First-principles data

formula & functional & remark & result \\
\hline
the reaction cyclo[CCCHCHCHCH]* → cyclo[CCCCHCHCH]* + H* on Rh(100) & rev-vdW-DF2 & this method missed its lab check & activation energy from the adsorbed reactant 1.61 eV \\
the reaction AlI3* → AlI2* + I* on Al/Cu-terminated θ-CuAl2(101) & optB88-vdW//rev-vdW-DF2 & the same calculation in rev-vdW-DF2 missed its lab check & activation energy from the adsorbed reactant 0.00 eV; transition-state energy relative to the gas-phase reactant -1.97 eV \\